Computed values

compound & space group & case & method & remark & heat of solution from its element [eV] & heat of solution at saturation [eV] & change of volume [Å³ per solute atom] & solute moment [μB] \\
\hline
fcc iridium & Fm$\bar{3}$m & single manganese impurity atom & r2SCAN meta-GGA & it replaces Ir & -0.95 & 0.20 & -0.9 & 3.5 \\